DFT results

| Crystal | System | Theory | Remark | Bond dissociation energy (BDE) at 0 K [eV] |
|---|---|---|---|---|
| the gas-phase dissociation SiCl3I → SiCl3 + I | - | ωB97M-V//ωB97X-D3(BJ) | not checked against measurements | 3.08 |
| vapor-phase elimination of atomic Cl from InCl2(NSi2H6) to give InCl(NSi2H6) | - | r2SCAN-D4//ωB97X-D3(BJ) | not checked against measurements | 3.71 |
| vapor-phase elimination of atomic H from NiPr2 to give (CH3)2CHNC(CH3)2 | parent molecule: diisopropylaminyl radical | r2SCAN-D4//ωB97X-D3(BJ) | not checked against measurements | 1.35 |
| vapor-phase elimination of atomic Cl from WCl3(NH2) to give WCl2(NH2) | - | ωB97M-V//ωB97X-D3(BJ) | not checked against measurements | 3.77 |
| vapor-phase elimination of atomic F from WF4(OH) to give WF3(OH) | - | PBE0-D3(BJ)//ωB97X-D3(BJ) | not checked against measurements | 4.87 |
| gas-phase dissociation Ga(NMe3) → Ga + NMe3 | - | B2GP-PLYP-D3(BJ)//ωB97X-D3(BJ) | not checked against measurements | 0.57 |
| the gas-phase dissociation SnMeCl2 → SnMeCl + Cl | - | CCSD(T)//ωB97X-D3(BJ) | not checked against measurements | 2.44 |
| the gas-phase dissociation MoCpH(CO) → MoCp(CO) + H | - | ωB97M-V//ωB97X-D3(BJ) | not checked against measurements; a ground state's spin is unsure | 2.76 |
| the gas-phase dissociation SiI → Si + I | - | CCSD(T)//ωB97X-D3(BJ) | not checked against measurements | 2.95 |
| vapor-phase elimination of atomic F from ClO2F to give ClO2 | - | ωB97M-V//ωB97X-D3(BJ) | not checked against measurements | 2.13 |
| gas-phase dissociation SiMe2(OEt)2 → SiMe2(OEt) + OEt | - | ωB97M-V//ωB97X-D3(BJ) | not checked against measurements; a structure keeps a stray imaginary mode | 5.20 |
| vapor-phase elimination of atomic Cl from TaCl(OH) to give Ta(OH) | - | CCSD(T)//ωB97X-D3(BJ) | not checked against measurements; a ground state's spin is unsure; spin-contaminated | 5.05 |